{"compound": "LuIr", "space_group": "P63/mmc", "method": "DFT-PBEsol", "D(E) averaged from about 0.2 eV below to about 0.2 eV above E_F [states/eV per atom]": 0.953, "⟨v_F⟩ [10⁵ m/s]": 3.732}
{"compound": "Cu2Au2Ag", "space_group": "C2/c", "method": "DFT-r2SCAN", "D(E) averaged from about 0.2 eV below to about 0.2 eV above E_F [states/eV per atom]": 0.258}
{"compound": "A15 V3Au", "system": "-1.2% biaxial strain in the (001) plane", "method": "DFT-HSE06", "remark": "doubtful: the average over energy may be far from the value at the Fermi level itself, and can even change the other way", "D(E) averaged from about 0.2 eV below to about 0.2 eV above E_F [states/eV per atom]": 0.758}
{"compound": "Ba2TaSnO6", "space_group": "P4/mmm", "system": "at 12 GPa", "method": "DFT-r2SCAN", "D(E) averaged from about 0.2 eV below to about 0.2 eV above E_F [states/eV per atom]": 0.288}
{"compound": "Fe7Al2", "space_group": "P-3m1", "system": "at 9 GPa", "method": "rev-vdW-DF2", "D(E) averaged from about 0.2 eV below to about 0.2 eV above E_F [states/eV per atom]": 0.894, "spin polarization P close to the Fermi level [%]": -17.70, "maximum spin magnetic moment on a single atom [μB]": 2.248}
{"compound": "TiNi5Al4", "space_group": "P4/mmm", "method": "DFT-HSE06", "D(E) averaged from about 0.2 eV below to about 0.2 eV above E_F [states/eV per atom]": 0.394}
{"compound": "SnGeSb2S5", "space_group": "R3m", "method": "DFT (LDA)", "D(E) averaged from about 0.2 eV below to about 0.2 eV above E_F [states/eV per atom]": 0.125}
{"compound": "SrCaCd2", "space_group": "Amm2", "system": "on the lattice of SrCaAg2", "method": "DFT-HSE06", "D(E) averaged from about 0.2 eV below to about 0.2 eV above E_F [states/eV per atom]": 0.659, "⟨v_F⟩ [10⁵ m/s]": 5.123}
{"compound": "Ir5Rh3", "space_group": "P4/mmm", "method": "DFT-HSE06", "D(E) averaged from about 0.2 eV below to about 0.2 eV above E_F [states/eV per atom]": 0.747}
{"compound": "YMn2Si2", "space_group": "I4/mmm", "method": "mBEEF", "D(E) averaged from about 0.2 eV below to about 0.2 eV above E_F [states/eV per atom]": 0.544, "spin polarization P close to the Fermi level [%]": -35.84, "maximum spin magnetic moment on a single atom [μB]": 2.456, "expt.": "ordered moment = 2.4 μB (for Mn)"}
{"compound": "SrHgSn", "space_group": "P63mc", "method": "TASK", "D(E) averaged from about 0.2 eV below to about 0.2 eV above E_F [states/eV per atom]": 0.042}
{"compound": "LuSi", "space_group": "Cmcm", "system": "on the lattice of HfSi", "method": "HISS", "D(E) averaged from about 0.2 eV below to about 0.2 eV above E_F [states/eV per atom]": 0.393}